Computed values

* monoclinic HfZrTiPd2Ni2As4 (No. 6): HSEsol (remark: doubtful: it includes the strain energy of another functional's geometry) ΔH_mix relative to Zr2TiPd2Ni2As4 (Pm) and Hf2TiPd2Ni2As4 (Pm) -0.192 meV atom⁻¹
* trigonal Zr3Ti3NiSb2 (No. 157), neutral Ni-on-Sb antisite defect, 27-atom cell, μ_i = μ_i(pure element): optPBE-vdW (remark: doubtful: it includes the strain energy of another functional's geometry) formation energy 1.61 eV
* Mg3CdZnS3Se2 (Cm): sX-LDA (remark: doubtful: it includes the strain energy of another functional's geometry) ΔH_mix relative to Cd4ZnS3Se2 (Cm) and Mg4ZnS3Se2 (Cm) 3.098 meV atom⁻¹
* VPd2NiGe2 (P-4m2), neutral V vacancy, 24-atom cell, from the pure elements: r²SCAN formation energy 0.23 eV
* monoclinic Sr2AgAl (No. 11): PET-OMAD-S (machine-learned potential) V/N 31.6 Å3/atom
* In2Sb4Se4Te5, two-dimensional structure: TASK (remark: doubtful) IP 5.24 eV
* tetragonal La2Ir4AsP3 (No. 115), Pb dopant on an As site, 1 in every 4 substituted: HSE06 density of electronic states g(E) within roughly 0.4 eV on either side of the Fermi level 0.326 states/eV per atom
* orthorhombic Mg4La2IrRh (No. 38), (010) surface, 10.4 Å thin film: PET-OMAD-S (machine-learned potential) specific surface energy 0.94 J/m2
* tetragonal Pd5BiSe (No. 123), Ge dopant on a Bi site, 1 in every 4 substituted: PET-OMAD-S (machine-learned potential) (remark: doubtful: it relaxed to a cell whose proportions differ from the given one's by over 8%) ΔE_sub -0.33 eV
* In2Al5P4As3 (R3m), neutral As vacancy (site 1 of 3), 42-atom cell: r²SCAN maximum atom-resolved spin moment 0.136 μB
* rhombohedral Mg2CdZn2Se5 (No. 160), (11-20) surface, 4.1 Å thin film: HISS computed energy gap 3.58 eV
* orthorhombic HfTi2SiO8 (No. 35), neutral O monovacancy (next to 1 Hf and 2 Ti), 48-atom cell, μ_i = μ_i(pure element): HSE06 formation energy 5.27 eV